Computed values

| compound | symmetry | case | functional | remark | result |
|---|---|---|---|---|---|
| Mg2NbIn | P4/mmm, #123 | - | r²SCAN+SOC | - | density of states within about 0.2 eV of the Fermi level 0.356 states/eV per atom; mean Fermi velocity 4.477 10⁵ m/s |
| rock-salt BeTe | - | - | r²SCAN | - | volume 19.4 Å³ per atom |
| BeZnB | F-43m, #216 | - | AM05 | - | elastic Debye temperature 679.8 K |
| AgCu2 | Immm, #71 | - | HSE06 | - | computed band gap 0.00 eV |
| Tl2PBi | I-42d, #122 | - | PBEsol | - | formation energy 0.25 eV per atom |
| TaCuGeSi | P4/nmm, #129 | - | PBEsol | - | volume 14.3 Å³ per atom |
| YCu2Al3 | P6/mmm, #191 | - | HSE06 | - | volume 16.7 Å³ per atom |
| GaAl2As3 | Immm, #71 | - | PET-OMAD-S (machine-learned potential) | - | bulk modulus 78 GPa |
| AlNbO4 | I4_1md, #109 | sheared by +1.5% between the [001] and [100] axes | HSE06 | - | mean distance to the nearest neighbour 1.887 Å; shortest distance from Nb to its first shell of neighbours 1.901 Å; longest distance from Nb to its first shell of neighbours 2.073 Å |
| Y4Cu3AgSn2 | Cm, #8 | - | LDA | doubtful: it includes the strain energy of another functional's geometry | formation energy -0.50 eV per atom |
| Cd3In2GaP3Se3 | Cm, #8 | - | r²SCAN | - | formation energy -0.55 eV per atom |
| Fe3PtNi2 | P3m1, #156 | - | LAK | - | magnetic moment 1.77 μB per atom |